First-principles data

lanthanum copper tin sulfide (LaCuSnS3) in P21/m by PBEsol => shortest center-to-vertex distance in the Cu coordination polyhedron 2.309 Å, longest Cu bond length in the first coordination shell 2.450 Å
Sn2AgCuSc2S6 in Cm by r2SCAN => shortest center-to-vertex distance in the Cu coordination polyhedron 2.276 Å, longest Cu bond length in the first coordination shell 2.373 Å
SnCuYSe2S in Cc by r2SCAN => shortest center-to-vertex distance in the Cu coordination polyhedron 2.304 Å, longest Cu bond length in the first coordination shell 2.622 Å
Cu2Pt2AsPS4 in Cm by r2SCAN => shortest center-to-vertex distance in the Cu coordination polyhedron 2.230 Å, longest Cu bond length in the first coordination shell 2.295 Å